Computed values

Task: estimate the rev-vdW-DF2 result for gaseous AlC9H19N2 in the saturated vapor over solid Al2(C7H13N2)2(Me)4 (C7H13N2 has SMILES CC(C)[N-]C1=NCCC1) (molecular crystal, space group P21/c, 2 formula units per primitive cell) (remark: this method missed its lab check on differences between like compounds; melting and decomposition are ignored; this method overstates metal-organics' vapor pressures, on average over tenfold; this functional's sublimation energies depend on the pseudopotentials).
Answer: yi at T_sat(1 Torr) 1